Computed values

crystal	space group	functional	result
Ca2Zn4InGa3	P-4m2	r2SCAN	resistivity times mean free path along worst axis 15.9 ×10⁻¹⁶ Ω m²
LaRh<sub>5</sub>Ge<sub>2</sub>	Immm	r2SCAN	formation energy -0.63 eV/atom